Calculated properties

Formula; System; Method; Remark; Result
bare α-quartz SiO2(0001) surface, its dangling bonds closed by Si–O–Si bridges, with HCl added (7.0 per nm²); recoil ejection of HCl from the surface, kick along the outward normal to the group HCl as a whole, which has no covalent bonds to the surface and whose Cl is outermost, 1.44 nm² cell at 0 K, one trajectory after a recoil of 0.1972 eV, the departing fragment being the kicked atoms with any ligands that hung on them, less any that have broken away; r2SCAN molecular dynamics; may be off, as the trajectory didn't conserve energy well; "force pulling the departing fragment back (at 49.3 fs) 0.03 eV/Å; force pulling the departing fragment back (at 100.3 fs) 0.07 eV/Å; force pulling the departing fragment back (at 157.3 fs) 0.09 eV/Å; force pulling the departing fragment back (at 226.3 fs) 0.09 eV/Å; force pulling the departing fragment back (at 314.8 fs) 0.00 eV/Å; force pulling the departing fragment back (at 403.3 fs) -0.06 eV/Å"
F-modified a-HfO2 (O → 2 F, 2.5 per nm²), initially bare; recoil ejection of HfF from the surface, 17.18 eV recoil of HfF as a whole along the outward surface normal, 2 Hf-O and 2 Hf-F bonds to the surface, Hf 1.83 Å below the highest atom, 1.19 nm² cell, 0 K, single trajectory, departing fragment = kicked atoms plus any ligands still attached, minus any atoms that broke away; r2SCAN molecular dynamics; a learned potential made the glass; "force pulling the departing fragment back (at 14.13 fs) 6.79 eV/Å; force pulling the departing fragment back (at 28.4 fs) 9.36 eV/Å; force pulling the departing fragment back (at 44.56 fs) 8.44 eV/Å; force pulling the departing fragment back (at 66.74 fs) 1.47 eV/Å; force pulling the departing fragment back (at 92.2 fs) 0.56 eV/Å; force pulling the departing fragment back (at 120.94 fs) -0.03 eV/Å"